{"compound": "orthorhombic Zr2Ru3PdSi3", "space_group": "Amm2", "method": "HSE12s", "density of states within about 0.2 eV of the Fermi energy [states/eV per atom]": 0.499}
{"compound": "triclinic TiHf2NbTe8", "space_group": "P1", "system": "substitutional selenium on the tellurium site (Se_Te) (site 8 of 8), 1 out of 16", "method": "r2SCAN+D3(BJ)", "substitutional energy [eV]": -0.74}